Computed values

crystal; space group; case; method; remark; result; observed
Ba3(O2)4; C2/m, #12; -; r2SCAN meta-GGA; -; computed smallest valence-to-conduction band separation at the same k-point 0.52 eV; -
SrPtSb; P-6m2, #187; -; r²SCAN+rVV10; -; atomic volume 26.5 A^3/atom; -
Li2MgSnSe4; Pmn21; -; r²SCAN+rVV10; -; "G-modulus 14 GPa; Young's modulus 36 GPa"; -
Nb3AsS3; P6_3/m, #176; (21-31)-oriented surface; r²SCAN+rVV10; -; workfunction 4.12 eV; -
beta-triboron silicide; -; -; r2SCAN meta-GGA; -; "mass per unit volume 2.47 g/cc; formation energy with respect to competing phases -44 meV per atom; atomisation energy per atom 5.83 eV per atom"; density 2.52 g/cm³ (orthorhombic)
Y2Ti3O7S2; Cmc21; -; evGW0 from r²SCAN; -; smallest direct gap from eigenvalue self-consistent GW0 3.14 eV; -
Mg3Pt5B; P-62m, #189; -; r2SCAN meta-GGA; -; computed bandgap 0.00 eV; -
ZnSc3InGa4TiO15; C2, #5; -; r2SCAN meta-GGA; -; ion-clamped dielectric constant (r²SCAN) 4.03; -
TaW2B2; P4/mbm, #127; (301)-oriented surface; r2SCAN meta-GGA; -; workfunction 4.48 eV; -
TlV8Se14S2; Pmm2; (010) surface, another cut; r2SCAN meta-GGA; may be polar; surface energy 0.06 J/m^2; -
germanium(II) selenide; Pmmn, #59; -; HSE06 hybrid DFT; -; computed bandgap 0.82 eV; GeSe (orthorhombic, Pnma): band gap 1.16 eV
MoTeSe; P-6m2, #187; (0001)-oriented surface; r²SCAN+rVV10; -; surface energy 0.20 J/m^2; -